formula; space group; method; lightness (L*); redness (a*); CIELAB b*; colour coordinate C* (CIELAB)
triclinic C16H8Br6IS12; No. 2; r²SCAN+rVV10; 48; -4; -4; 5